Crystal  Space group  Functional  Remark  Highest phonon wavenumber at q = 0 (without LO–TO splitting) [cm⁻¹]
HfTi2Al4  I4/mmm  PET-OMAD-S (machine-learned potential)  without LO-TO splitting  401
Sn$_{2}$AsTe  R$\bar{3}$m, no. 166  DFT-PBEsol  without LO-TO splitting  136
In2Sb2Se3Te3  C2/m  rVV10  without LO-TO splitting  174
Sc$_{4}$N$_{2}$Se$_{3}$  C2/m, no. 12  DFT-PBEsol  without LO-TO splitting  707
NiAg2Cu4  R3m  EAM (force field)  without LO-TO splitting  261
Sc$_{2}$Ni$_{6}$Si  C2/m, no. 12  SevenNet-l3i5 (machine-learned potential)  without LO-TO splitting  458
Mg$_{2}$Hf$_{2}$Pt$_{3}$  R$\bar{3}$m, no. 166  DFT-PBEsol  without LO-TO splitting  287
CaMgCu  P2$_{1}$/c, no. 14  DFT-PBEsol  without LO-TO splitting  239